V2CAs in P63/mmc / r²SCAN, with independent particles / film k at 193 nm: 2.33 / real part of the film's complex refractive index at 193 nm: 1.82
Ni$_{7}$Zn$_{2}$Ga$_{3}$ in #69, (111) facet, ISPIN = 1 / r²SCAN / E$_{surf}$: 1.8 J/m2
AlSe (aluminium monoselenide) in #166 / G0W0 with spin-orbit coupling / computed energy band gap: 2.2 eV
chalcopyrite zinc silicon diarsenide, temperature: 600 / Boltzmann equation in r²SCAN / average lattice thermal conductivity at 600 K from the Boltzmann transport equation with r2SCAN: 9.85 W/m-K / smallest principal value of the lattice thermal conductivity tensor at 600 K from the Boltzmann transport equation with r²SCAN: 9.29 W/m-K / anisotropy factor κ$_{lat}$(max)/κ$_{lat}$(min) at T = 600 K from the BTE with the r2SCAN meta-GGA: 1.09 / r2SCAN BTE mode-averaged phonon linewidth normalized by frequency at 600 K: 1.16 %